{"formula": "Ti6BN3(20-1) surface", "sg": "P21/m, no. 11", "xc": "DFT (r2SCAN)", "adsorption energy of F by r2SCAN [eV]": -2.87}